formula & method & remark & interface separation energy [J m-2] & contact potential difference (CPD) [eV] \\
\hline
D03 Fe$_{3}$Al(110) with a tetragonal NbAs(001) overlayer & r²SCAN+rVV10 & the work of separation and contact potential missed their lab checks & 2.40 & -0.38 \\